Computed values

crystal & case & theory & remark & ¹¹⁵In quadrupole coupling C_Q (eQV_zz/h) [MHz] & asymmetry parameter η of the electric field gradient tensor \\
\hline
amorphous InGaZnO4 of low density (5.24 g/cm³) & In atom (with a share of the trapped electrons; neighbours O at 2.06 and 2.15 Å; H at 1.89 Å; nearest metal In at 2.76 Å; 1.55 Å from the defect) at an O vacancy holding one H (charge -1; as H on metal; the missing O was bonded to 2 In and 2 Zn; nearest metals In at 1.5 Å, In at 2.1 Å, Zn at 2.5 Å, Zn at 2.6 Å and Ga at 3.9 Å) & HSE06 on r2SCAN geometries & such values missed their lab check, which had only other elements; a learned potential made the glass; metals trap two of the electrons, and in HSE06 such forms are almost never as stable as charge +1 & -327 & 0.26 \\